Calculated properties

Task: estimate the evGW0@r2SCAN result for ordered Si$_{0.5}$Ge$_{0.5}$ in P$\bar{6}$m2, no. 187 ((10$\bar{1}$0) biaxial strain, ε = +1.5%).
Answer: calculated direct gap E$_{g}$,dir 1.365 eV

Task: estimate the GW (G0W0 from r2SCAN) result for Cd$_{2}$BiSbO$_{6}$ in R$\bar{3}$, no. 148 (in the Zn$_{2}$BiSbO$_{6}$ lattice).
Answer: calculated direct gap E$_{g}$,dir 3.652 eV and median optical excitation energy 8.940 eV

Q: What does evGW@r2SCAN give for HgPbF$_{6}$ in R$\bar{3}$, no. 148 (in the HgRhF$_{6}$ lattice)?
A: The calculated direct gap E$_{g}$,dir is 4.736 eV.

Task: estimate the GGA-PBEsol result for CaNb2S6 in C2/m (-3% uniaxial strain along [100], other dimensions held).
Answer: calculated direct gap E$_{g}$,dir 0.842 eV